Calculated properties

one H guest atom on free-standing monolayer 1H-MoS2 with a top-and-bottom pair of V_S (closest possible)
functional: HSE06-D3(BJ) on r²SCAN+rVV10 geometries
remark: r2SCAN+rVV10 missed the one such barrier measured; partly strain, at r2SCAN+rVV10's lattice constant
transition-state energy for permeation relative to the free atom: -2.59 eV
through-sheet TS energy relative to ½ H2: -0.33 eV
relative energy of the penetration transition state, pristine-sheet adatom reference: -1.82 eV